Computed values

Within r²SCAN, Pd6MnTa in P4/mmm, tetragonal is found to have an incompressibility of 181 GPa.
AlTi5Sb2 in I4/mcm, tetragonal was studied in r²SCAN, where its average interband ε2 from 800 to 2500 nm equals 36.7, its average 700–1350 nm optical absorption per particle volume for a small spherical nanoparticle in water equals 6.0 μm² per μm³ and its average 400–700 nm optical absorption per particle volume for a small spherical nanoparticle in water equals 15.9 μm² per μm³.
Within r²SCAN with independent particles and HSE06's gap, at 589 nm, orthorhombic perovskite ScLaO3 (gap: HSE06, wavelength: 589, thickness: 500) is found to have a refractive index at 589 nm (for photon energies below the direct gap) of 2.077 and an optical birefringence at λ = 589 nm (provided ħω is below the direct bandgap) of 0.037.
Within r²SCAN+U, CoSnP2O8 in P21/m, monoclinic is found to have a formation energy from the elements of -2.2 eV/atom.